DFT results

When V3NbY4Si4 [I-42m] is calculated with PBEsol+SOC, the net magnetic moment is 0.01 μB/atom.